{"formula": "ordered Sn0.5Si0.5O2", "sg": "P63", "xc": "PBEsol", "remark": "doubtful: the cell and its end members may not have kept one structure", "SiO2–SnO2 mixing energy (P6322 endmembers as reference) [meV/atom]": 8.695}
{"formula": "ordered Sn0.75Si0.25O2", "sg": "P3", "xc": "LDA", "remark": "doubtful: it includes the strain energy of another functional's geometry", "SiO2–SnO2 mixing energy (P6322 endmembers as reference) [meV/atom]": 6.814}
{"formula": "ordered Sn0.25Si0.75O2", "sg": "P3", "xc": "PBEsol", "remark": "doubtful: the cell and its end members may not have kept one structure", "SiO2–SnO2 mixing energy (P6322 endmembers as reference) [meV/atom]": 8.448}